Crystal	Space group	Case	Method	Result
Al3Co4Ge	P4/mmm	-3% equibiaxial strain in (001)	optB86b-vdW	DOS within ~0.2 eV of EF 0.557 states/eV per atom; degree of spin polarisation around EF 0.75 %; maximum spin magnetic moment on a single atom 0.338 μB
MoNiO3	R-3	-	r2SCAN+rVV10	DOS within ~0.2 eV of EF 0.295 states/eV per atom; degree of spin polarisation around EF 76.84 %; maximum spin magnetic moment on a single atom 1.480 μB
RaGa2H6	R3m	-	r2SCAN+rVV10	cell volume per atom 16.7 Å³/atom
CuSb2	Pnnm	-	r²SCAN	DOS within ~0.4 eV of EF 0.451 states/eV per atom